Simulation summary

Calculations on an O atom (bonded to C and Si, and to Ta of the surface; O-C 1.44 Å, O-Si 1.70 Å, O-surface Ta 2.23 Å) of intact adsorbed Si(OEt)4 on TaN(100) (cubic, clean, distorted) (surface coverage 0.65 nm⁻²) with r2SCAN ΔSCF on r2SCAN+rVV10 geometries (remark: not checked against measurements; the thin slab distorts; the surface is metastable, as it has a lower form; the slab is probably too thin, so it may be 0.4 eV off; the hole is probably overscreened in this small cell) yield a core-level O 1s binding-energy shift (relative to O bonded to C and Si in gaseous Si(OEt)4, after adding the adsorbate-free surface's work function) of -0.30 eV and a final-state (screening) part of the O 1s shift (relative to O bonded to C and Si in gaseous Si(OEt)4, after adding the adsorbate-free surface's work function) of -2.12 eV.
Calculations on Nb at the coincidence interface of Ru(0001) with Ta-terminated WC-type TaN(0001) (most stable site, one solute atom per 1.01 nm², matched at 16:13 surface cells, rotated by 13.9°, TaN strained by 2.2% and 2.2%) with DFT-r2SCAN (remark: an idealized interface, with no sites tried inside the TaN) yield a nearest Ru neighbor distance of the Nb solute of 2.62 Å, a Bader charge of solute Nb of 1.33 e, a Hirshfeld magnetic moment of the niobium solute of 0.00 Bohr magnetons and a V_Vor(Nb solute) of 14.2 Å^3.
With DD-PBE0 on HSE06 geometries, we obtain for Ca_{Ga}-Al_{Ga} in wurtzite GaN (charge +1, spin 1, about C1 symmetry, nucleus: Ca with 4 N at 2.19 to 2.27 Å, part of the defect, 2.27 Å from the atom with the most spin) a ∫(ρ↑ − ρ↓) dV over the atom's Voronoi cell of 0.082 electrons.
With r2SCAN with a full core hole, we obtain for an O atom (neighbours Ga at 1.79 Å (which has 4 O), Zn at 1.90 Å (4 O), In at 2.15 Å (6 O)) in a-InGaZnO4 obtained at a quenching rate of 3 K ps⁻¹ (undefected host, quenched structure no. 5, broadening width 1 eV, energies corrected to reproduce the experimental peak in ZnO) (remark: such values missed their lab check; a learned potential made the glass) an O K-edge XANES onset energy at σ = 0.25 Mb of 532.23 eV, a center of mass of the O K-edge XAS spectrum between 528 and 548 eV of 538.31 eV, an O K-edge XANES peak energy (peak 1 of 2) of 534.6 eV and an O K-edge photoabsorption peak location (no. 2 of 2) of 537.1 eV.